First-principles data

According to r²SCAN, the (110) surface of AuPd4Sn in C2/m (7.1-Å-thick slab) (remark: doubtful) has a density of states within about 0.2 eV of the Fermi level of 0.463 states/eV per atom.
At the PBEsol+DMFT level, NTiV in P3m1 shows a largest lasting moment of a d shell in the paramagnet of 0.187 μB, a largest instantaneous moment of a d shell of 1.849 μB and a mass enhancement of the quasiparticles of 1.305.
At the LDA level, the (110) surface of CrRhTi2 in P4/mmm (8.5-Å-thick slab) (remark: doubtful) shows a work function of 4.71 eV.
At the HSE06 level, the (110) surface of rutile vanadium(IV) oxide (6.4-Å-thick slab) (remark: doubtful) shows an electron affinity of 5.22 eV.
At the PBEsol+DMFT level, Cl4Cu in C2/m shows a computed band gap of 1.95 eV.
At the HSE06+D3 level, a sheet of BiSbS3 in C2/m (1 layer) shows a mean distance to the nearest neighbour of 2.506 Å, a height between the outermost atoms of 6.582 Å, a lattice constant a of 3.827 Å and a lattice constant b of 14.46 Å.
At the TASK level, N at the O position (N_O) in a sheet of Br2CdO2Sn2 (25% N doping) (remark: doubtful) shows a work function of 5.83 eV.
According to HISS, the (110) surface of AlIrLiTa in F-43m (10.8-Å-thick slab) (remark: doubtful: it includes the strain energy of another functional's geometry) has a surface energy of 2.79 J/m2.